According to DFT (r2SCAN), an O atom (bonded to 1 In, 1 Ga and 1 Zn; to 2 In, 1 Ga and 1 Zn without the defect; 1.55 Å from the defect) at interstitial H (charge -1; as a hydroxyl; nearest metals Zn at 2.6 Å, In at 2.7 Å, In at 2.7 Å, In at 2.7 Å and In at 2.9 Å) in amorphous InGaZnO4 (cooled at 270 K/ps) (remark: such values missed their lab check; a learned potential made the glass; it may ionize in a larger cell; metals trap two of the electrons, and in HSE06 such forms are almost never as stable as charge +1) has a NQCC C_Q for ¹⁷O of 2.92 MHz and an EFG asymmetry parameter η of 0.25.

According to LAK on r²SCAN geometries, an O atom (bonded to 2 Ga and 1 Zn at 1.83 to 2.00 Å) (the lower in coupling of 2 such) in amorphous Ga-Zn oxide (Ga:Zn = 1:1) (defect-free, quenched sample 1) (remark: such values missed their lab check; a learned potential made the glass) has a NQCC C_Q for ¹⁷O of 4.80 MHz.